First-principles data

We ran HSE06 on Ruddlesden–Popper NaPrTiO₄ (remark: 4f levels left out) and found that its theoretical least direct gap is 4.36 eV.
When CoV₂O₆·4H₂O [C2/c] is calculated with r²SCAN+U, the theoretical least direct gap is 2.32 eV.
We ran HSE06 on C₆H₈O₅ [P2/c] and found that its theoretical least direct gap is 4.15 eV and its theoretical band gap with spin-orbit coupling is 3.90 eV.
We ran HSE06 on Ba₅Cr₃O₁₂F [P6₃] and found that its theoretical least direct gap is 2.41 eV.